DFT (r2SCAN) run on Ta3W2Mo3 in Immm finished: width of the hyperbolic region = 0.00 eV, average interband ε₂ between 800 and 2500 nm = 34
DFT (r2SCAN) run on Ca2FeNi3Ge4 in P-4m2 finished: average Bader volume of Ca = 13.0 Å3, average Bader volume of Fe = 14.2 Å3, average Bader volume of Ni = 15.4 Å3, average Bader volume of Ge = 19.2 Å3
DFT (r2SCAN) run on AgScLa4 in P4/mmm, No. 123 finished: unscreened Drude plasma frequency ħω_p = 3.24 eV, lowest principal unscreened plasma frequency = 2.12 eV, lowest plasmon energy = 10.62 eV, plasmonic quality factor −ε1/ε2 at 633 nm = 0.44, solar absorptance αs (opaque) = 36 %, luminous transmittance T_lum for a 10 nm thin film = 24 %
r2SCAN + SOC run on WGdRaKO6 in F-43m, No. 216 finished: local orbital moment on Gd for spin quantisation along the a axis = 0.011 μB